B₂HfPbSe₆ in R3̄, No. 148
functional: PBEsol
E_f: -0.40 eV atom⁻¹